DFT results

Within AM05, GaTi2N (R-3m) (+0.75% shear strain between [1-100] and [0001]) is found to have an electronic DOS in a window of about ±0.2 eV centered on the Fermi energy of 0.418 states/eV per atom, a mean Fermi velocity ⟨vF⟩ of 3.359 10⁵ m/s, a strain energy Es of 0.227 meV atom⁻¹ and a shear stress of 0.773 GPa.
ZrMg3 (Cmmm) was studied in BLYP, where its electronic DOS in a window of about ±0.2 eV centered on the Fermi energy equals 0.822 states/eV per atom and its mean Fermi velocity ⟨vF⟩ equals 3.583 10⁵ m/s.
Within hybrid DFT (HSE06), LaScPt2Zn (I-4m2) (+3% biaxial strain in the (001) plane, other dimensions held) is found to have an electronic DOS in a window of about ±0.2 eV centered on the Fermi energy of 0.564 states/eV per atom, a strain energy Es of 23.96 meV atom⁻¹ and a mean in-plane stress σ∥ (positive = tensile) of 5.645 GPa.
SrMgZnGa2 (I-4m2) (-0.75% biaxial strain in the (110) plane) was studied in DFT (PBEsol), where its electronic DOS in a window of about ±0.2 eV centered on the Fermi energy equals 0.410 states/eV per atom, its strain energy Es equals 0.840 meV atom⁻¹ and its mean in-plane stress σ∥ (positive = tensile) equals -0.793 GPa.
orthorhombic MoB (+0.8% biaxial strain in the (001) plane) was studied in hybrid DFT (HSE06), where its electronic DOS in a window of about ±0.2 eV centered on the Fermi energy equals 0.353 states/eV per atom, its mean Fermi velocity ⟨vF⟩ equals 7.304 10⁵ m/s, its strain energy Es equals 2.784 meV atom⁻¹ and its mean in-plane stress σ∥ (positive = tensile) equals 5.324 GPa.
Within DFT (PBEsol), Sc2GeTe (P63/mmc) (+1.2% uniaxial strain along [11-20]) is found to have an electronic DOS in a window of about ±0.2 eV centered on the Fermi energy of 0.226 states/eV per atom, a strain energy Es of 0.879 meV atom⁻¹ and a σ_uniaxial (tensile > 0) of 1.061 GPa.
Within DFT (PBEsol), NbZrSc2Ge2 (P-4m2) is found to have an electronic DOS in a window of about ±0.2 eV centered on the Fermi energy of 0.860 states/eV per atom.
CoCu3 (Pmmm) was studied in DFT (r2SCAN), where its electronic DOS in a window of about ±0.2 eV centered on the Fermi energy equals 0.485 states/eV per atom, its mean Fermi velocity ⟨vF⟩ equals 4.897 10⁵ m/s, its spin polarization P close to the Fermi level equals -41.44 %, its Voigt–Reuss–Hill shear modulus equals 56.14 GPa, its Hill-averaged Young's modulus equals 150.1 GPa and its largest local spin magnetic moment μ_spin equals 1.938 μ_B.
LaCu2P2 (I4/mmm) was studied in DFT (r2SCAN), where its electronic DOS in a window of about ±0.2 eV centered on the Fermi energy equals 0.318 states/eV per atom, its orientationally averaged unscreened plasma frequency equals 4.290 eV, its ωp (basal plane) equals 3.669 eV, its c-axis unscreened plasma energy equals 5.319 eV, its mean ρ0 × λ over crystal directions equals 17.78 10⁻¹⁶ Ω m² and its in-plane ρ0 × λ (⊥ c) equals 22.79 10⁻¹⁶ Ω m².
Rh3W (P63/mmc) was studied in rev-vdW-DF2, where its electronic DOS in a window of about ±0.2 eV centered on the Fermi energy equals 0.762 states/eV per atom.
InBSb2 (P-4m2) (-1.6% uniaxial strain along [001]) was studied in WC, where its electronic DOS in a window of about ±0.2 eV centered on the Fermi energy equals 0.124 states/eV per atom.
Within HSEsol, CaYC4 (Cmmm) is found to have an electronic DOS in a window of about ±0.2 eV centered on the Fermi energy of 0.127 states/eV per atom.